Calculated properties

Compound & Space group & Case & Functional & Remark & Total spin magnetic moment of the cell [μ_B] & Highest spin magnetic moment among all atomic sites [μ_B] \\
\hline
SnHfS$_4$ & P$\bar{3}$m1 & Bi substitutional on Sn (Bi$_\text{Sn}$), 1-in-4 replacement & PBE+D3(BJ) & doubtful & 0.101 & 0.011 \\
monoclinic ZrO2 & P21/c & Nb substituting for Zr, 25% Nb & PBEsol & - & 1 & 0.493 \\
BN & - & Se substituting for N in a sheet, 1 in 16 & PBEsol & - & 1 & 0.089 \\
ordered Mg$_{0.5}$Zn$_{0.5}$Se & R3m & Ag substitutional on Zn (Ag$_\text{Zn}$), 1-in-7 replacement & PBE+D3(BJ) & doubtful & 0.403 & 0.069 \\
NaCrSe2 & R-3m & Mg substituting for Cr, 14.3% Mg & r2SCAN & doubtful: the moment doesn't fit the electron count, so bands are partly filled on this k-mesh & 17.22 & 2.952 \\
NbCu$_3$Se$_2$S$_2$ & Cmm2 & neutral vacancy on the Nb sublattice (V$_\text{Nb}$), cell size N$_{atoms}$ = 32 & PBEsol & - & 1 & 0.090 \\
Zn$_2$CdO$_3$ & R3 & P substitutional on O (P$_\text{O}$) (site 2 of 4), 1-in-12 replacement & BLYP & - & 1 & 0.520 \\
CsBe2BO3F2 & R32 & Cl substituting for O, 1 in 12 & PBEsol & - & 0.926 & 0.110 \\
wurtzite InP & P63mc & neutral P vacancy, 36-atom cell & PBE & doubtful & 0.245 & 0.014 \\
AlInScN$_3$ & P3m1 & neutral vacancy on the N sublattice (V$_\text{N}$) (next to 3 In and 3 Sc), cell size N$_{atoms}$ = 24 & PBE & - & 0.981 & 0.119 \\
Ge3Si3N8 & P-6 & neutral Ge vacancy, 28-atom cell & LDA & doubtful: the moment doesn't fit the electron count, so bands are partly filled on this k-mesh & 3.781 & 0.571 \\
Ti$_2$SrBaO$_6$ & Amm2 & P substitutional on O (P$_\text{O}$) (site 3 of 3), doped with 4.17% phosphorus & PBE & - & 1 & 0.320 \\
vacancy-ordered double perovskite Rb2PtCl6 & Fm-3m & neutral Cl vacancy, 36-atom cell & PBEsol & - & 0.998 & 0.469 \\
beta-InSe & P6$_3$/mmc & As substitutional on Se (As$_\text{Se}$), 1-in-16 replacement & PBE+D3(BJ) & doubtful: the moment doesn't fit the electron count, so bands are partly filled on this k-mesh & 0.555 & 0.060 \\
AlGaInSb$_3$ & P3m1 & neutral interstitial F atom (F$_\text{i}$), cell size N$_{atoms}$ = 24 & PBE+D3 & doubtful & 0.444 & 0.205 \\
ZnSiO$_3$ & R32 & Al substitutional on Si (Al$_\text{Si}$), doped with 12.5% aluminum & PBE & doubtful & 0.059 & 0.005 \\